Simulation summary

At the rev-vdW-DF2 level, SnGe₄STe₄ in R3m ((112̄0) in-plane biaxial strain of -1.5%) shows a strain energy per atom of 3.431 meV atom⁻¹ and an average in-plane normal stress (+ tensile, − compressive) of -1.330 GPa. At the MS2 level, α-MnTe in P6₃/mmc shows a largest on-site spin moment of 4.073 μ_B. In experiments on it, the ordered moment is 5 μB (NiAs type, for Mn). At the PBEsol level, Y3ReB7 in Cmcm (-0.8% biaxial strain in the (001) plane) shows a largest B–ligand distance in the first coordination shell of 1.972 Å and an out-of-plane strain ε⊥ for the (001) orientation of 0.389 %. At the PBE level, HoCuMnSn₂ in P4/nmm shows a volume of 21.1 Å³ per atom.